DFT results

1. BiHfNi [F-43m]: PBEsol+DMFT largest long-lived d-shell local moment in the paramagnetic state 0.022 Bohr magnetons, largest instantaneous d-shell magnetic moment 0.970 Bohr magnetons, m*/m<sub>band</sub> 1.054
2. Li<sub>2</sub>NaS<sub>6</sub>Se<sub>3</sub> [Imm2]: r2SCAN density 2.909 g/cm^3, average nearest-neighbour interatomic distance 2.297 Å, length of lattice vector a 6.883 Å, cell length b 10.57 Å, unit-cell parameter c 7.315 Å, mean nearest-neighbour distance of Se 2.138 Å